Ta2BS2 (P6_3/mmc) | optB86b-vdW | formation energy: -0.74 eV per atom
CrVN2 (P-3m1), (10-11) face | DFT-r2SCAN | surface energy: 2.39 J/m²
Na2FeO4 (Cmcm) | r2SCAN+U | volume: 13.4 Å³ per atom
TlCuCd2Sb2Se6 (I-42m), temperature: 300 | Boltzmann equation in PET-MAD, on a structure that the potential relaxed and DFT didn't | mean lattice thermal conductivity at 300 K by the Boltzmann equation in a learned potential: 0.34 W/(m K) | lattice thermal conductivity in its best direction at 300 K by the Boltzmann equation in a learned potential: 0.36 W/(m K) | lattice thermal conductivity in its worst direction at 300 K by the Boltzmann equation in a learned potential: 0.33 W/(m K) | ratio of the best direction's lattice thermal conductivity to the worst's at 300 K by the Boltzmann equation in a learned potential: 1.10 | mean lattice thermal conductivity with one isotope of each element at 300 K by the Boltzmann equation in a learned potential: 0.34 W/(m K) | mean width of the phonons, as a share of their frequency, at 300 K by the Boltzmann equation in a learned potential: 4.27 %
LuNbO3 (Amm2) | r2SCAN+rVV10 | density: 8.63 g/cm³ | energy above competing phases: -46 meV/atom | cohesive energy: 7.29 eV/atom
SnTe2 (P-3m1), (01-11) face | r2SCAN+rVV10 | surface energy: 0.34 J/m²
Rb3O (C2/m), spin-orbit: if heavy | phonons alone in r2SCAN, at 300 K (remark: relaxed again to a volume 9% larger than its try's) | phonon-limited resistivity at 300 K in r2SCAN, with any correction for spin-orbit coupling: 28.20 μΩ cm | mean free path of electrons at 300 K in r2SCAN, with any correction for spin-orbit coupling: 19.9 nm
CH2O2F2·HF (P-1) | r2SCAN0 | calculated band gap: 10.69 eV
InBr3 (Fddd) | DFT-HSE06 | calculated band gap: 3.72 eV
ZnGa3Al3 (R3) | DFT-r2SCAN | magnetic moment: 0.00 μB per atom
AgCuZn2Au2Si2Te8 (P-4), temperature: 300 | Boltzmann equation in r2SCAN | mean lattice thermal conductivity at 300 K by the Boltzmann equation in r2SCAN: 0.58 W/(m K) | mean width of the phonons, as a share of their frequency, at 300 K by the Boltzmann equation in r2SCAN: 6.30 % | share of the lattice thermal conductivity that is tunnelling between modes at 300 K by the Boltzmann equation in r2SCAN: 22.80 %
VWO4 (P-1) | r2SCAN+U | formation energy: -2.30 eV per atom